Simulation summary

Cr5C4N (Amm2), (010) surface, no spin | r²SCAN | surface energy 3.67 J/m2
MgN2Ta (I4_1/amd) | r²SCAN | calculated band gap 0.00 eV
O6SrTeZr (P312), (0001) slab | r²SCAN | ionization energy 5.22 eV
Cs6Cd6Te11 (Pmc21), gap: HSE06, wavelength: 589, thickness: 500 | an independent-particle absorption spectrum (r2SCAN+rVV10, shifted to HSE06's gap) | calculated height of the onset of absorption above the band gap 0.43 eV | refractive index at 589 nm 2.87 | birefringence at 589 nm 0.844
HgTe (P3221) | r2SCAN+D4 | energy of formation -0.16 eV/atom; vs lab value: HgTe (F-43m): formation enthalpy -7.6 kcal/mol, or -0.165 eV/atom (298 K)
AuCdCuSiTe4 (Pc) | strained cells' stresses (r2SCAN+rVV10) | longitudinal modulus, as AMSET was given it 83 GPa
Tl2Mo4O13 (P63) | r2SCANh | calculated band gap 2.82 eV
Bi2Ir2O7 (P2_1) | r²SCAN | energy of formation -0.99 eV/atom
IrPRh (F-43m), (210) slab | r²SCAN | surface energy 2.16 J/m2
ThOs4As10P2 (C2/m), temperature: 300 | Boltzmann equation in PET-MAD, on a structure that the potential relaxed and DFT didn't | share of the lattice thermal conductivity that is tunnelling between modes at 300 K by the Boltzmann equation in a learned potential 6.08 % | share of the heat-carrying phonons' scattering that is by four-phonon collisions at 300 K by the Boltzmann equation in a learned potential 6.2 % | free path beyond which half of the heat is carried at 300 K by the Boltzmann equation in a learned potential 17.2 nm | lattice thermal conductivity along a at 300 K by the Boltzmann equation in a learned potential 3.31 W/(m K) | lattice thermal conductivity along b at 300 K by the Boltzmann equation in a learned potential 3.51 W/(m K) | lattice thermal conductivity along c at 300 K by the Boltzmann equation in a learned potential 3.30 W/(m K)
C2FGaMgN4 (P-1) | r2SCANh | net moment 0.00 μB/atom
Heusler Co2GaMn (Fm-3m) | r²SCAN | largest atomic moment 2.95 μB | magnetisation 1.12 T | size of the spin polarisation at Fermi level 20 % | lead of parallel spins over the best other order 25 meV per magnetic atom; vs lab value: ordered moment 3 μB (L21, for Mn), saturation moment per atom 1.01 μB (L21, spontaneous magnetisation at 4.2 or 5 K)